Calculated properties

We ran HSE06 on Mn2Ga2AlIn in Amm2 (remark: doubtful) and found that its energy of mixing from MnGaAl and MnGaIn in the Amm2 structure is 19.57 meV/atom.